Computed values

* Ge1 Zr2, (100)-oriented film, about 10 Å thick, with Sc for the outermost Zr: GGA-PBEsol average DOS within approximately ±0.2 eV of the Fermi level 1.097 states/eV per atom
* Cr1 Ir5 V4 (space group P4/mmm, #123), (110) facet, 7.6 Å film: HSE average DOS within approximately ±0.2 eV of the Fermi level 0.766 states/eV per atom
* S3 Se1 Sn1 Sr2 (space group Ama2, #40): HSE length of lattice vector a 10.05 Å, cell length b 10.64 Å, unit cell dimension c 7.462 Å
* Ga3 Ni1 Sr1 (space group I4mm, #107): HSE average DOS within approximately ±0.4 eV of the Fermi level 0.397 states/eV per atom, GH 35.80 GPa, VRH-averaged elastic modulus E 91.41 GPa, elastic constant C11 121.7 GPa, elastic constant C12 19.38 GPa, elastic constant C13 56.80 GPa
* Mo4 S8 Se2 W1 (space group Cm, #8), substitutional P on the S site (site 4 of 8), 1 in 24: r²SCAN theoretical HOMO-LUMO energy gap ΔEHL 0.000 eV
* Fr2Te3 (space group Cmc21), (110) surface, 13.9 Å film: HSE ⟨dNN⟩ 3.208 Å, slab thickness between the outermost nuclei 13.26 Å, closest atom–atom distance 2.741 Å
* Ir2O2F3, (001) film, about 11 Å thick (on the ordered crystal's own axes): GGA-PBEsol (remark: doubtful: the cells may be in different spin or electronic states, so their differences needn't come from the stated change) average DOS within approximately ±0.2 eV of the Fermi level 0.663 states/eV per atom
* CuSbS2 (space group P-1), Ni substituting for Cu (2-fold site), 1 in 8: HSE theoretical widest DOS gap near the Fermi level EF 1.293 eV, theoretical HOMO-LUMO energy gap ΔEHL 1.293 eV, total magnetization of the cell 1 μ_B, maximum local spin moment 0.885 μ_B [measured: undoped CuSbS2 (Pnma): band gap = 1.5 eV]